Simulation summary

[PBEsol] Al5AsP4 in I-4, #82, pressure: 0.5 GPa: theoretical Eg (direct) = 1.804 eV